Computed values

o-HfO2 (#29), K_{i} center by r2SCAN => r_min(K–O), charge state q = +1 2.27 angstrom, r_min(K–O), charge state q = 0 2.28 angstrom
α-Al2O3 (R-3c), K on Al's site by r2SCAN => r_min(K–O), charge state q = -1 2.12 angstrom, Δr(K) from the lattice site, q = -1 0.54 angstrom, r_min(K–O), charge state q = -2 2.15 angstrom, Δr(K) from the lattice site, q = -2 0.48 angstrom